Simulation summary

r²SCAN-D4/SMD//B3LYP-D4 run on aqueous etching of the Ge-Ge bond of a corner GeH-Ge on a ten-atom germanium cage capped with H (a cluster model of a (111) germanium face) by OH⁻, adduct-free direct pathway, 1 M etchant, 3 added explicit waters (remark: this method missed its lab check; no saddle was found, so a constrained structure stands in for it) finished: free energy of activation for step 1 (Ge-Ge bond rupture with Ge-O bond formation) relative to the separate reactants at 25 °C = 93.1 kJ/mol
PBE0-D3(BJ)/SMD//B3LYP-D4 run on aqueous-phase Si–P bond scission in SiF3–PH2 by H2O (phosphorus-doped silicon cluster model), 3 additional explicit water molecules, pure water, associative mechanism (remark: this method missed its lab check; no saddle was found, so a constrained structure stands in for it) finished: Gibbs free energy change at 25 °C from the separated reactants to transition state 1 (Si-O bond-forming step) = 26.6 kJ/mol, ΔG‡ of TS4 measured from the separated reactants (Si–O bond-forming step, 25 °C) = 16.1 kJ/mol
r²SCAN-D4/SMD//B3LYP-D4 run on the aqueous cleavage of the Si-O bond of Si(CH2NH2)(OH)2-OSiH3 (a cluster model of a low-k film or a silane's monolayer) by acid hydrolysis with H3O⁺, 3 further explicit waters, etchant at 1 mol/L, associative path (remark: this method missed its lab check; in ωB97M-V/SMD it lies below a neighboring minimum, so is no barrier from that side) finished: ΔG‡(TS1) relative to separated reactants (Si–O formation + 2 H transfers, 25 °C) = 7.1 kJ/mol, Gibbs free energy of TS2 (Si–O bond cleavage with H transfer) relative to the separated reactants at 25 °C = 17.0 kJ/mol
LC-ωPBE-D3(BJ)/SMD//B3LYP-D4 run on aqueous SiF3-NHCH3 + H3PO4 reaction (Si–N cleavage, SiCN cluster model), explicit solvation by 3 further H2O, 1 mol dm⁻³ etchant, by an associative mechanism (remark: this method missed its lab check; no saddle was found, so a constrained structure stands in for it) finished: Gibbs free energy change at 25 °C from the separated reactants to transition state 1 (Si-O bond-forming step) = 35.3 kJ/mol
ωB97M-V/SMD//B3LYP-D4 run on H3O⁺-mediated Si–O bond hydrolysis in Si(OSiH3)(OH)2–OSiH3 (SiO2 cluster model) in aqueous solution, explicit solvation by 6 further H2O, 1 mol dm⁻³ etchant, by an associative mechanism (remark: this method missed its lab check; in ωB97M-V/SMD it lies below a neighboring minimum, so is no barrier from that side; probably too high, as the hydronium must stay beside the bond) finished: Gibbs free energy change at 25 °C from the separated reactants to transition state 1 (Si-O bond-forming step) = 68.3 kJ/mol, relative Gibbs energy of TS3 (Si-O scission and H transfer, 25 °C, separated reactants = 0) = 75.8 kJ/mol
r²SCAN-D4/SMD//B3LYP-D4 run on SiH(GeH3)(OH)-GeH3 + NH4⁺/F⁻ (aqueous Si–Ge cleavage, SiGe cluster model), 1 M pre-complexed etchant, +3 explicit H2O, associative route (remark: this method missed its lab check; no saddle was found, so a constrained structure stands in for it) finished: Gibbs free energy change at 25 °C from the separated reactants to transition state 1 (Si-F bond-forming step) = 34.9 kJ/mol
r²SCAN-D4/SMD//B3LYP-D4 run on F⁻-mediated splitting of Ga(OH)2(H2O)-OGa(OH)2(H2O) (Ga2O3 model cluster) at its Ga–O bond under aqueous conditions, 1 M etchant, 3 more waters treated explicitly, bond from the metal to the incoming group forms first (remark: this method missed its lab check; includes the metal's uptake of water; the metal may hold too few waters; forms with a further bridge, which can be much lower, were left out) finished: Gibbs free energy change at 25 °C from the separated reactants to transition state 1 (Ga-F bond-forming step) = 6.0 kJ/mol
ωB97M-V/SMD//B3LYP-D4 run on Ga-O cleavage by aqueous HO2⁻ (O-O bond preserved) in a Ga(OH)2(H2O)-OGa(OH)2(H2O) cluster representing Ga2O3, 1 M etchant, 3 more waters treated explicitly, bond from the metal to the incoming group forms first (remark: this method missed its lab check; includes the metal's uptake of water; the metal may hold too few waters; forms with a further bridge, which can be much lower, were left out) finished: free energy of TS1 (Ga–O formation with H transfer) relative to the isolated reactants at 25 °C = -20.6 kJ/mol, Gibbs free energy change from the separated reactants to the bond-intact intermediate bearing a new non-water ligand on the metal center at 25 °C = -52.8 kJ/mol, ΔG(isolated reactants → transition state 2) for cleavage of the Ga–O bond at 25 °C = -18.2 kJ/mol
DLPNO-CCSD(T)/CBS//B3LYP-D4 plus ωB97M-V/SMD solvation run on Si-H bond oxidation by ClO⁻ in water (Si cluster model Si(SiH3)2F-H), stepwise oxidative pathway, 1 M etchant, 3 added explicit waters (remark: this method missed its lab check; no saddle was found, so a constrained structure stands in for it) finished: Gibbs free energy change at 25 °C from the separated reactants to transition state 1 (Si-O bond-forming step) = 43.1 kJ/mol
LC-ωPBE-D3(BJ)/SMD//B3LYP-D4 run on Ge–H bond cleavage in GeH3-H by NH2O⁻ in aqueous solution, adduct-free direct pathway, 1 M etchant, 3 added explicit waters (remark: this method missed its lab check; no saddle was found, so a constrained structure stands in for it) finished: Gibbs free energy change from the isolated reactants to the first transition state, where the germanium–oxygen bond forms and the germanium–hydrogen bond breaks, at 25 °C = 123.4 kJ/mol
LC-ωPBE-D3(BJ)/SMD//B3LYP-D4 run on Si–O bond cleavage in SiF3-OSiH3 (a cluster model of SiO2) by HF2⁻ in aqueous solution, explicit solvation by 2 further H2O, 1 mol dm⁻³ etchant, by an associative mechanism (remark: this method missed its lab check; no saddle was found, so a constrained structure stands in for it) finished: Gibbs free energy change at 25 °C from the separated reactants to transition state 1 (Si-F bond-forming step) = 30.8 kJ/mol
ωB97M-V/C-PCM//B3LYP-D4 run on H3PO4-assisted aqueous hydrolysis of the Si-Si bond of Si(OH)F-Si on a cage edge, in a ten-atom silicon cluster model capped with H mimicking a (100) face, explicit solvation by 3 further H2O, 1 mol dm⁻³ etchant, by an associative mechanism (remark: this method missed its lab check; in ωB97M-V/SMD it lies below a neighboring minimum, so is no barrier from that side) finished: free energy of TS1 (Si–O formation with H transfer) relative to the isolated reactants at 25 °C = 88.8 kJ/mol